compound & system & method & remark & nearest-neighbour distance d$_{NN}$ of Al (neighbour: Si), charge +2 [Å] & off-centre displacement of the Al atom at charge +2 [Å] & nearest-neighbour distance d$_{NN}$ of Al (neighbour: Si), charge +1 [Å] & off-centre displacement of the Al atom at charge +1 [Å] & nearest-neighbour distance d$_{NN}$ of Al (neighbour: Si), charge -1 [Å] & off-centre displacement of the Al atom at charge -1 [Å] \\
\hline
4H-SiC & Al$_\text{C}$ defect, Wyckoff 2b site, 4-fold coordinated by Si, mean neighbour distance 1.88 Å & DFT (r2SCAN) & this charge state isn't settled & 2.25 & 0.01 & 2.17 & 0.06 & 2.16 & 0.01 \\